DFT results

Calculations on one carbon atom captured by a single vacancy in zirconium (space group P63/mmc) (vacancies in equilibrium, under 1 bar each of CH4 and H2, if no compound forms) with PBEsol on rescaled r2SCAN geometries (remark: not checked against measurements; a site further from the vacancy may bind it more; beyond the dilute limit, so only a formal value) yield a log10 of the equilibrium concentration of dissolved C in atoms per host atom at 800 °C of -0.5.